DFT results

rhombohedral LiMgZn3Al (R3m, No. 160) was studied in vdW-DF2, where its energy of mixing from Mg2Zn3Al and Li2Zn3Al in the R-3m structure equals -11.17 meV/atom.
rhombohedral Li3MgZn6Al2 (R3m, No. 160) was studied in r²SCAN (remark: doubtful), where its energy of mixing from Mg2Zn3Al and Li2Zn3Al in the R-3m structure equals -16.51 meV/atom.